Calculations on the (001) surface of Nb4SbSe8 (space group F-43m) (10.6 Å film) with HISS (remark: doubtful: it includes the strain energy of another functional's geometry) yield a γ_surf of 0.11 J m-2.
Calculations on the GaAu2Mg3Ca2 (010) surface (space group #8) (10.9 Å film) with r2SCAN yield a γ_surf of 0.94 J m-2.
Calculations on a neutral Cu vacancy (VCu) in CuRh2Sr3 (space group #167) (24-atom cell, from the pure elements) with r2SCAN yield an E_form of 0.72 eV.
Calculations on the (11-20) surface of LaAuGe (space group P-6m2) (4.4 Å film) with r²SCAN+SOC yield a N(E) within ~0.2 eV of E_F of 0.887 states/eV per atom.
With MACE-MPA-0 (machine-learned potential), we obtain for Sb2TaVO8 (space group #8) a mean atomic volume of 13.7 Å³/atom.
With BEEF-vdW, we obtain for neutral Co on the Mo site (CoMo) in AlCo2Mo (space group #225) (32-atom cell, from the pure elements) an E_form of -0.22 eV.
Calculations on a Ga dopant on a B site (GaB) in tetragonal dichromium boride (1 in 8) with r2SCAN yield a substitution energy E_sub of 3.43 eV.
Calculations on the MoTi3Si4 (010) surface (space group #36) (9.9 Å film) with HSE06 yield an E_vac − E_F of 4.25 eV.